Calculated properties

* Ce3Co2Zn2 (#12): r2SCAN meta-GGA minimum first-shell distance around Ce 2.434 Å, distance from cerium to the furthest atom in its first coordination sphere 3.091 Å
* ZrTi3Co2Pb2 (Pm): PET-OMat-S (machine-learned potential) softest optical mode frequency at q = 0 (negative if unstable) 73.85 1/cm
* HfTiPd2Ni2Al2 (#31), under biaxial strain of +1% in the (001) plane: r2SCAN meta-GGA V/N 14.5 Å³/atom
* LiScRhSb (#216): GGA-PBEsol V/N 16.1 Å³/atom